{"compound": "Co4FeVS8", "space_group": "R3m", "method": "DFT-r2SCAN", "average DOS within approximately ±0.4 eV of the Fermi level [states/eV per atom]": 0.691}